DFT results

| Compound | Space group | Theory | Volume [Å³/atom] |
|---|---|---|---|
| ordered In₀.₆₂₅Ga₀.₁₂₅Al₀.₂₅As | Amm2, no. 38 | r2SCAN+rVV10 | 25.9 |
| TiV | P4/nmm | MEAM (force field) | 15.9 |
| MgNi₂Ga | P4/mmm, no. 123 | DFT-PBEsol | 12.8 |
| TaNbMnB₄ | Imm2, no. 44 | DFT (r2SCAN) | 9.7 |
| ordered Al₀.₅In₀.₅Br₃ | C2, no. 5 | HSE06+D3 | 30.5 |
| Ba₂La₄As₃N₂ | I4/mmm, no. 139 | DFT-PBEsol | 27.3 |
| ordered CuInSi₀.₅Ge₀.₅Se₄ | C2, no. 5 | hybrid DFT (HSE06) | 25.8 |
| SrNiCu₂ | R-3m, no. 166 | DFT-PBEsol | 18.6 |
| Sr5Ca3Ni4 | P1 | PET-OMat-S (machine-learned potential) | 32.9 |
| ordered YAl₀.₇₅Ga₀.₂₅O₃ | P-1, no. 2 | MACE-MPA-0+D3(BJ) (machine-learned potential) | 10.5 |
| CsTlCu₂Ti₂Se₆ | Pm, no. 6 | DFT (r2SCAN) | 24.8 |
| La₂YSb₃O₈I₂ | I4mm, no. 107 | SevenNet-l3i5 (machine-learned potential) | 19.2 |
| ZnVO₃ | Cmcm, no. 63 | CHGNet 0.3.0 (machine-learned potential) | 14.7 |
| BeZn4S5 | I-4m2 | PET-OMAD-S (machine-learned potential) | 18.1 |
| BaZnCdGa₂ | C2, no. 5 | DFT-PBEsol | 22.7 |
| Mg₂Cd₄S₅Te | Cm, no. 8 | PET-OMAD-S (machine-learned potential) | 25.5 |